With r²SCAN + T-matrix and Boltzmann transport, we obtain for Ir on Si's site in 3C-SiC (F-43m) (charge +1, no free-carrier scattering, 1e20 defects/cm³) (remark: this method missed its lab check on dopants that give free carriers; the defect's scattering is probably a little low) a κ$_{ph}$ at T = 200 K of 210 W m-1 K-1, a κ$_{ph}$ at T = 400 K of 148 W m-1 K-1 and a κ$_{ph}$ at T = 600 K of 112 W m-1 K-1.